Calculated properties

With B3LYP-D4/C-PCM with 12 explicit outer waters, we obtain for [Hf(H₂NSO₃)(OH)₃(H₂O)₂] (solvent: water) (octahedral, singlet, ligand bound by 1 sulfuryl O; ligand, in any protonation state: sulfamate) a mean bond length from Hf to the ligand's sulfuryl O of 2.197 Å, a mean bond length ⟨Hf–OH⟩ of 2.017 Å, a d_avg(Hf–OH₂) of 2.276 Å, a hydrogen-bond number N_HB (donor: solute, acceptor: outer waters) of 5 and a no. of H-bonds accepted from outer H₂O of 6.